Simulation summary

single Cu adatom on Al(111) with Pb in a quarter of its top layer | r2SCAN+rVV10 (remark: the added element's arrangement is assumed) | distance to the nearest Al atom (at the easiest hop's saddle): 2.33 Å | height above the clean surface's outermost atom (at the easiest hop's saddle): 0.84 Å | Bader charge (at the easiest hop's saddle): -0.45 e | magnitude of its Hirshfeld spin moment (at the easiest hop's saddle): 0.00 μB